DFT results

DFT-r2SCAN gives trigonal Zn3PtRh2 (P-3m1, trigonal) a calculated band gap with spin-orbit coupling of 0.00 eV.
DFT-HSE06 predicts that rhombohedral TiY3K3S8 (R-3m, rhombohedral) has a calculated least direct gap of 2.27 eV and a calculated band gap with spin-orbit coupling of 2.24 eV.
DFT-r2SCAN predicts that monoclinic Al8Pt3Y3 (C2/m, monoclinic) has a reflectance (450 nm) of 52 %, a reflectance (550 nm) of 52 %, a reflectance (633 nm) of 57 % and a reflectance (650 nm) of 58 %.
DFT-r2SCAN gives IrPd2Sn4 (R-3m) a resistivity times mean free path along worst axis of 25.4 ×10⁻¹⁶ Ω m².
DFT-r2SCAN predicts that the 121Sb Mössbauer effect in tetragonal Pt4PdLa2Sb3 (P-4m2, tetragonal) has a mean isomer shift against InSb of 2.04 mm/s.
r2SCAN+rVV10 gives tetragonal SnAuBaNaS4 (I-4, tetragonal) a field gradient Vzz (Na) of 1.71 ×10²¹ V/m², a field gradient's asymmetry (Na) of 0.00, a quadrupole coupling size (Na) of 4.31 MHz, a highest NQR line (Na) of 2.15 MHz, a field gradient Vzz (Ba) of -2.68 ×10²¹ V/m² and a field gradient's asymmetry (Ba) of 0.00.
DFT-HSE06 predicts that rhombohedral Pu3ScRb4Se8 (R-3m, rhombohedral) has a calculated band gap of 2.1 eV.
r2SCAN+U gives monoclinic VPuTlO6 (C2, monoclinic) a magnetisation of 0.14 T.
DFT-r2SCAN predicts that Li2AgIn8 (P4/mmm) has a unscreened plasma energy of free electrons of 6.95 eV, a least unscreened plasma energy over polarisations of 6.70 eV, a lowest plasmon of 11.06 eV, a plasmonic quality −ε1/ε2 at 633 nm of 1.7, a sunlight absorbed by an opaque piece of 16 % and a daylight through a 10 nm film of 18 %.
DFT-HSE06 predicts that CsRe3Se4Br2 (P21/c) has a calculated band gap of 2.1 eV.
DFT-r2SCAN gives monoclinic VTaGe4 (C2/m, monoclinic) a quadrupole coupling size (V) of 1.55 MHz and a highest NQR line (V) of 0.300 MHz.
DFT-HSE06 gives rhombohedral CaTl3Rb3Br8 (R-3m, rhombohedral) a calculated band gap of 4.4 eV.